{"formula": "a shorted capacitor of polar (Pca21) Hf0.5Zr0.5O2 (001) between W(110) electrodes", "case": "8 cation planes thick, ordered alloy, bcc W strained to fit the film, abrupt single-domain model, polarization counted from cubic fluorite, with 1/2 F added for each outermost cation at its top interface, polarized toward the top interface, at the interface that the polarization points away from", "xc": "r2SCAN+rVV10", "remark": "not checked against measurements", "density of atomic contacts across the interface between film-side O and electrode-side W [per nm²]": 18.9, "shortest O(film)–W(electrode) distance [Å]": 2.06, "mean contact distance d(O_film–W_electrode) [Å]": 2.17, "density of atomic contacts across the interface between film-side Zr and electrode-side W [per nm²]": 13.9, "shortest Zr(film)–W(electrode) distance [Å]": 2.95, "mean contact distance d(Zr_film–W_electrode) [Å]": 3.42}
{"formula": "the aqueous oxidation of the Ge-Ge bond of GeH(GeH3)F-GeH3 (a cluster model of germanium) by peracetic acid", "case": "3 further explicit waters, etchant at 1 mol/L, multistep oxidation", "xc": "ωB97M-V/SMD//B3LYP-D4", "remark": "this method missed its lab check", "Gibbs free energy of association of the separated reactants into the reactant complex at 25 °C [kJ mol⁻¹]": 25.4, "free energy of the adduct intermediate relative to the isolated reactants at 25 °C [kJ mol⁻¹]": 61.3, "relative free energy ΔG of transition state 2 (Ge–O formation with rupture of Ge–Ge and O–O) at 25 °C with the separated reactants taken as zero [kJ mol⁻¹]": 123.1, "ΔG of the product complex vs. separated reactants (25 °C) [kJ mol⁻¹]": -352.2}
{"formula": "c-In2O3", "case": "nitrogen on the oxygen site adjacent to a vacant oxygen site, charge +1, C1 symmetry, local vibrational mode: the only one", "xc": "HSE06 at r2SCAN's lattice", "remark": "its lab check passed, but had no case like this", "harmonic wavenumber [cm⁻¹]": 688}
{"formula": "gaseous CrO", "case": "name: chromium monoxide", "xc": "r2SCAN-D4//ωB97X-D3(BJ)", "adiabatic IE [eV]": 8.42}
{"formula": "TiO2 in the rutile structure with La on 2 of the Ti sites and 1 O site left vacant in 8 formula units", "case": "lowest-energy config. found, film: (001), biaxial strain: -2%, SG P1, axes: ideal rutile with a ≤ b, single domain, const. strain, T = 0 K", "xc": "DFT-LDA", "remark": "the same calculation in r2SCAN+rVV10 missed its lab check; the rutile cell is partly reconstructed; undoped rutile TiO2 comes out much too soft", "smallest principal component of the static permittivity tensor": 14.1, "middle eigenvalue of ε_static": 24.6, "maximum static dielectric eigenvalue ε_max": 25.4}
{"formula": "Si", "case": "substitutional zinc impurity, charge q = 0, 2S = 2, n_def = 1×10²⁰ cm⁻³", "xc": "PBEsol (partly with r2SCAN force constants) + T-matrix and Boltzmann transport", "remark": "the same calculation in r2SCAN missed its lab check; leaves out scattering by the defect's spin or reorientation; rough, as its electronic state depends on the k-points", "average inverse relaxation time for phonon-defect scattering at 1 THz [ns⁻¹]": 0.47, "average inverse relaxation time for phonon-defect scattering at 1.5 THz [ns⁻¹]": 3.0, "average inverse relaxation time for phonon-defect scattering at 2 THz [ns⁻¹]": 16, "average inverse relaxation time for phonon-defect scattering at 3 THz [ns⁻¹]": 190, "average inverse relaxation time for phonon-defect scattering at 4 THz [ns⁻¹]": 110, "average inverse relaxation time for phonon-defect scattering at 6 THz [ns⁻¹]": 100}
{"formula": "H2S adsorbed on hydroxylated monoclinic ZrO2(-111), with 4.5 bridging OH per nm²", "case": "coverage 0.75 per nm², reacted: split into SH (on Zr) and H (on O), 1 S-H bond opened", "xc": "RPBE-D3//r2SCAN+rVV10", "remark": "not checked against measurements; other products may be lower", "reactive adsorption energy E_ads vs. gas-phase adsorbate (more negative = stronger binding) [eV]": -0.99}
{"formula": "hydroxylated α-Al2O3(0001), with 15.3 bridging OH per nm²", "case": "surface O atom (bonded to H and 2 Al, and to Ru of the adsorbate; donating 2 H bonds to O; 0.1 Å above the adsorbate-free surface's top heavy atom) beside the adsorbed product of the step Ru(dmbd)(CO)3 → Ru(dmbd)(CO)2* + CO (dmbd = 2,3-dimethylbutadiene), coverage 0.73 per nm²", "xc": "r2SCAN+rVV10", "remark": "the product may have lower forms", "bond distance R(O–H) [Å]": 0.98, "shortest O-Al bond distance [Å]": 1.88, "longest O–Al bond length [Å]": 2.05, "oxygen–ruthenium bond distance to the adsorbate [Å]": 2.33, "minimum hydrogen–acceptor distance in hydrogen bonds donated to oxygen [Å]": 2.04}
{"formula": "a-InGaZnO4 model prepared by cooling at 3 K/ps", "case": "H atom (neighbours Zn at 1.65 Å (which has 3 O), In at 1.95 Å (5 O); nearest O at 2.47 and 2.47 Å) at interstitial H (charge -1; as H on metal; nearest metals Zn at 1.7 Å, In at 2.0 Å, Ga at 2.4 Å, Zn at 3.0 Å and Ga at 3.1 Å)", "xc": "r2SCAN meta-GGA", "remark": "such values missed their lab check, which had only other elements; a learned potential made the glass; usually not the lowest form at this charge", "C_Q(²H) [MHz]": 0.063, "electric field gradient asymmetry parameter": 0.34}
{"formula": "O-site vacancy in amorphous quaternary In–Ga–Zn–O, In:Ga:Zn = 2:1:3", "case": "162-atom cell, configuration 6", "xc": "HSE06 + transition-state theory with r2SCAN prefactors", "remark": "a learned potential made the glass; not checked against measurements", "diffusion activation energy of the defect (charge state +2, 100–400 °C) [eV]": 1.28, "log10 of the frequency factor D_0 for diffusion in cm²/s, charge +2, 100–400 °C": -1.5}
{"formula": "dried amorphous SiO2, with strained, exposed Si and 1.4 free OH per nm²", "case": "reaction Si3H8 → SiH2(SiH3)* + SiH3* (opening one of the surface's Si-O bonds), 1.45 nm² cell, gas at 10 Pa", "xc": "transition-state theory on optB88-vdW//r2SCAN+rVV10", "remark": "r2SCAN+rVV10 missed its lab check on sticking probabilities; one patch of a glass that a learned potential made; the slab has a lower form; with estimated vibrations", "log10 of the net rate per site in s⁻¹ at 150 °C, ignoring competing reactions": -7.3, "log10 of the net rate per site in s⁻¹ at 250 °C, ignoring competing reactions": -6.2, "log10 of the net rate per site in s⁻¹ at 350 °C, ignoring competing reactions": -5.4, "log10 of the net rate per site in s⁻¹ at 450 °C, ignoring competing reactions": -4.9}
{"formula": "clean (0001) facet of Ru", "case": "tricarbonyl(trimethylenemethane)ruthenium adsorbed on a full inhibitor layer of 3-hexyne (bound by hexyne → C6H9* + ½ H2; 3.2 per nm²), cell footprint 1.57 nm²", "xc": "rev-vdW-DF2//r2SCAN+rVV10", "remark": "not checked against measurements", "adsorption energy for molecular (undissociated) adsorption, negative if favourable [eV]": -0.34}